First-principles data

compound & space group & functional & result \\
\hline
rhombohedral ordered MgAl$_{1.5}$Ga$_{0.5}$O$_{4}$ & R$\bar{3}$m, No. 166 & PBEsol & formation energy per atom -2.9 eV/atom \\
rhombohedral ZnAlSbSe & R3m, No. 160 & PBEsol & mean atomic volume 26 Å³/atom \\